{"compound": "La2AsTe", "space_group": "R3m", "method": "DFT (PBEsol)", "electronic density of states near the Fermi level (within about 0.4 eV) [states/eV per atom]": 0.514}